First-principles data

| compound | symmetry | case | functional | remark | result |
|---|---|---|---|---|---|
| AgW₄ | I4/m | - | LDA | doubtful: it includes the strain energy of another functional's geometry | E_form 0.47 eV per atom |
| Al₄NP₂As | P3m1 | - | GFN1-xTB (tight binding) | without LO-TO splitting | highest Γ-point phonon frequency 530 cm^-1 |
| Cr2S3Se | P3m1 | +1% biaxial strain in the (0001) plane, other dimensions held | rMGGAC | doubtful: the gap is so narrow that the bands may be crossed or inverted | calculated Eg 0.05 eV |
| PdPtGeSi | Pm | - | SevenNet-l3i5 (machine-learned potential) | - | lowest optical-branch frequency at the BZ center (negative for an imaginary mode) 35.27 cm^-1 |
| Ru₃Te₂ | R32 | - | PET-OMat-S (machine-learned potential) | without LO-TO splitting | highest Γ-point phonon frequency 202 cm^-1 |
| Ir₄RhFe | Amm2 | - | PBEsol+DMFT | - | calculated Eg 0.00 eV |
| Ni₃Co₃FeMn | C2/m | cell parameters taken from MnFePd₃Ni₃ | PBEsol | - | bulk elastic modulus 92 GPa |
| ZnPbSSe | R3m | - | PET-OMAD-S (machine-learned potential) | - | cell volume per atom 27.0 Å³ per atom |